First-principles data

| formula | symmetry | theory | volume per atom [Å3/atom] |
|---|---|---|---|
| MgTe | P63mc | PBE | 34 |
| ScGaBiAlO$_6$ | R3 | SevenNet-l3i5 (machine-learned potential) | 11 |